formula	space group	system	functional	remark	largest shift of a host atom [Å]
Pt3Ni2CuAl6	Cmmm	neutral vacancy on the Al sublattice (next to 6 Al, 4 Ni and 4 Pt), 24-atom cell	r²SCAN	-	0.113
CsFeCl4 (cesium tetrachloroferrate(III))	Pnma	neutral Li interstitial, 24-atom cell	r²SCAN	-	0.661
Sc2TeS	P63/mmc	neutral O interstitial, 32-atom cell	r²SCAN	-	0.271
CdZnSeTe	R3m	neutral interstitial Cd, 28-atom cell	HSE	-	2.877
Ta2Nb3C4	C2/m	neutral interstitial Nb, 27-atom cell	r²SCAN	-	3.033
GeSiC	P-3m1	neutral C vacancy, 24-atom cell	r²SCAN	-	0.168
Fe2Pt3Ni3	Pmmm	neutral B interstitial, 32-atom cell	r²SCAN	-	0.179
Ca2AgAl7	P4mm	neutral C interstitial, 40-atom cell	r²SCAN	-	0.209
CaThI6	R-3	neutral interstitial Ca, 32-atom cell	r²SCAN	-	3.248
Ca6FeN5	P63/mcm	neutral interstitial N, 24-atom cell	r²SCAN	-	0.343
NaCr5Se8	C2/m	neutral vacancy on the Se sublattice (site 1 of 4), 28-atom cell	r²SCAN	doubtful: the cells may differ in a second way, such as a distortion that only some of them made, so their differences needn't come from the stated change	1.015
Cd4Zn3S4Se3	R3m	neutral interstitial Zn, 42-atom cell	r²SCAN	-	0.423
Sn3GeSi2	I-4m2	neutral O interstitial, 30-atom cell	GGA-PBEsol	-	0.587
LiCa2AgCl6	R3	neutral Ag interstitial, 30-atom cell	GGA-PBEsol	-	0.375
Ca2TiPt3Si4	P-4m2	neutral Si interstitial, 30-atom cell	r²SCAN	-	1.444
PtGeTe	P213	neutral Ge interstitial, 24-atom cell	r²SCAN	-	1.760
Cs2AuMnBr6	I4/mmm	neutral interstitial Cs, 30-atom cell	r²SCAN	-	0.693
KTcCl3	Cc	neutral interstitial Tc, 40-atom cell	r²SCAN	-	1.515
MnNiCl6	P-31m	neutral H interstitial, 24-atom cell	r2SCAN+rVV10	-	0.427
Ta2W3Mo2	C2/m	neutral Mo-on-Ta antisite, 28-atom cell	r²SCAN	-	0.032
In3NAsSb	Cm	neutral vacancy on the In sublattice (site 1 of 3), 36-atom cell	r²SCAN	-	2.409
HfTi2N4	Cmcm	neutral He interstitial, 42-atom cell	r²SCAN	-	0.117
Ca2Cr3O8	C2/m	neutral vacancy on the O sublattice (site 2 of 3), 26-atom cell	r²SCAN	-	0.370
Y2ZrZn3	P-3m1	neutral Y vacancy, 36-atom cell	r²SCAN	-	0.701
Na4NpO5	I4/m	neutral vacancy on the O sublattice (5-fold site), 30-atom cell	GGA-PBEsol	-	0.294
LaPtSb	P63mc	neutral interstitial La, 24-atom cell	GGA-PBEsol	-	0.728
LiNiF3	R-3	neutral Ni-on-Li antisite, 40-atom cell	r²SCAN	-	0.092
YRh3Cu2	P6/mmm	neutral O interstitial, 36-atom cell	r²SCAN	-	0.112
Ca2Pt7GaP3	I-4m2	neutral O interstitial, 26-atom cell	r²SCAN	-	1.619
Co8Pt	I4/mmm	neutral O interstitial, 27-atom cell	r²SCAN	-	0.189
hexagonal Nb5Ge3	-	neutral interstitial Ge, 32-atom cell	r²SCAN	-	0.167
Si9C	I-4	neutral H interstitial, 30-atom cell	r²SCAN	-	0.378